Computed values

α-quartz SiO₂ (P3₂21), carbon–lithium complex (C_{Si}–Liᵢ), net charge -1 e / r2SCAN / Bader charge of O (one atom 1.6 Å from the defect's centre): -1.56 e / Bader charge of O (one atom 1.7 Å from the defect's centre): -1.43 e / Bader charge of O (one atom 1.8 Å from the defect's centre): -1.40 e / Bader charge of O (one atom 2.1 Å from the defect's centre): -1.57 e / Bader charge of Si (one atom 2.9 Å from the defect's centre): 3.20 e / Bader charge of Si (one atom 3.1 Å from the defect's centre): 3.23 e
tetragonal (P42/nmc) Hf0.5Zr0.5O2 with Ge on 3.12% of the cation sites and uncompensated vacancies on 3.12% of the O sites, stress-free, one quasi-random Zr16Hf15GeO62 cell / PBEsol (remark: not checked against measurements) / calculated band gap (counting any defect levels): 1.48 eV
interstitial H₂ molecule in a-GaZnO with Ga:Zn = 1:1, vs. gas-phase H₂, Fermi level set to the CB edge / r2SCAN (remark: a learned potential made the glass; not checked against measurements) / standard deviation over sites beside voids of the formation energy (charge 0, where H2 stays whole): 0.11 eV
gaseous CuC5F6HN2 in the saturated vapor over solid Cu3(C5HF6N2)3 (C5HF6N2 has SMILES FC(F)(F)c1cc(C(F)(F)F)[n-]n1), crystalline molecular solid, P1̄ symmetry, primitive-cell Z = 2 / PBE0-D4//rev-vdW-DF2 (remark: the same calculation in rev-vdW-DF2 missed its lab check on differences between like compounds; melting and decomposition are ignored; this method overstates metal-organics' vapor pressures, on average over tenfold; a very soft mode may overstate the entropy and pressure) / mole fraction (at the temperature where the vapor pressure is 1 Torr): 1.9e-21
bare W(110), reaction HfCl4 → HfCl3* + Cl* at a full inhibitor layer of 1,3-diisopropylimidazol-2-ylidene (bound by IiPr → C9H15N2* + ½ H2; 1.3 per nm²), less one molecule per cell,, 1.48 nm² cell, gas at 10 Pa / transition-state theory on r2SCAN+rVV10 (remark: not checked against measurements; from a constrained structure, not a true saddle; the product can fall back, so it assumes a further step that takes 1 s; with estimated vibrations) / log10 of the net rate per site in s⁻¹, ignoring competing reactions (150 °C): -4.9 / log10 of the net rate per site in s⁻¹, ignoring competing reactions (250 °C): -3.8 / log10 of the net rate per site in s⁻¹, ignoring competing reactions (350 °C): -3.1
tetragonal rutile SnO₂, native oxygen interstitial, charge +1, spin 1/2, about C1 symmetry, nucleus: O with 3 Sn at 2.05 to 2.10 Å, 2.67 Å from the atom with the most spin / PBEsol on HSE06 geometries / isotropic ¹⁷O hyperfine coupling a: -3.76 MHz / axial ¹⁷O hyperfine coupling b (A∥ = a + 2b): -2.85 MHz / quadrupole coupling eQVzz/h of ¹⁷O: 6.64 MHz / net spin on the atom (in its Voronoi cell): 0.017 electrons
polar orthorhombic (Pca21) HfO₂ with Ti on 6.25% of the cation sites, film orientation (111), +3% biaxial strain, Hf₃₀Ti₂O₆₄ simulation cell, one quasi-random structure / r2SCAN+rVV10 / volume per cation site: 34.05 Å³ / mean polar displacement of the anions from their fluorite sites: 0.218 Å / mean in-plane stress (positive if tensile): 7.5 GPa
hydroxylated monoclinic ZrO2(-111), with 4.5 bridging OH per nm², band of the O-H stretch of OH bonded to two Zr (6 modes per cell), 1.3 nm² cell / r2SCAN+rVV10 (remark: such values missed their lab check in r2SCAN+rVV10) / harmonic wavenumber (intensity-weighted mean): 3764 cm-1 / anharmonic wavenumber (Morse estimate): 3576 cm-1 / harmonic wavenumber with D in place of H: 2739 cm-1
P21/c Hf₀.₅Zr₀.₅O₂ with 6.25% of the cations replaced by La and 6.25% by Ta, fully relaxed, single Hf₁₄Zr₁₄La₂Ta₂O₆₄ SQS / r2SCAN+rVV10 / monoclinic angle: 98.8 degrees / volume per cation site: 35.22 Å³
a single Ta adatom on bare Si(100), with buckled dimers (p(2×2)) / transition-state theory on rev-vdW-DF2 with r2SCAN+rVV10's prefactor (remark: the same calculation in r2SCAN+rVV10 missed its lab check on barriers) / rate per path of hopping in the easiest direction (25 °C): 1.2e-24 s⁻¹ / rate per path of hopping in the easiest direction (100 °C): 2.7e-17 s⁻¹ / rate per path of hopping in the easiest direction (250 °C): 6.6e-09 s⁻¹ / rate per path of hopping in the easiest direction (400 °C): 0.00030 s⁻¹
amorphous phase of In-Ga-Zn-O with 1:3:2 cation stoichiometry, In atom (bonded to 5 O at 2.04 to 2.27 Å), defect-free quenched configuration #4 / r2SCAN with semicore states (remark: such values missed their lab check, which had only other elements; a learned potential made the glass) / quadrupole coupling C_Q of ¹¹⁵In: -162 MHz
amorphous phase of In-Ga-Zn-O with 2:1:2 cation stoichiometry, Ga atom (bonded to 5 O at 1.86 to 2.09 Å), defect-free quenched configuration #1 / LAK on r2SCAN geometries (remark: such values missed their lab check; a learned potential made the glass) / quadrupole coupling C_Q of ⁷¹Ga: 26.6 MHz